* ordered In0.5Ga0.5P(100) surface (Pmn21, no. 31), film thickness 6.0 Å: DFT-PBEsol mean distance to the nearest neighbour 2.385 Å, distance between the film's outermost nuclei 4.589 Å, shortest distance between two atoms 2.313 Å
* In (Fm-3m), (001) surface, 9.5 Å film: DFT (LDA) (remark: doubtful: it includes the strain energy of another functional's geometry) surface energy 0.57 J/m² [experimental value: In (phase not stated): mean surface energy = 0.674 J/m² (high temperature, printed temperature unit doubtful)]
* SnMgTiTe4 (R3m, no. 160), two-dimensional structure, layer count 2: DFT (LDA) computed band gap 0.00 eV
* vacancy-ordered double perovskite cesium platinum iodide: DFT-PBE (remark: doubtful) hole mass (harmonic mean over directions) 1.014 m_e